Calculated properties

At the DFT-HSE06 level, an O vacancy close to the o-HfO2(100)/a-SiO2 heterointerface (5.0 Å into the amorphous SiO2 from interface 1, total charge 0, reaction: Si-Si + a free H atom → Si• + H-Si, or a bridge of H) (remark: one path at one site in one model; an end point may not be fully relaxed; may include a change elsewhere in the stack; the path dips below its end; not checked against measurements) shows a FS energy w.r.t. neutral site + H atom at infinite separation of -1.23 eV.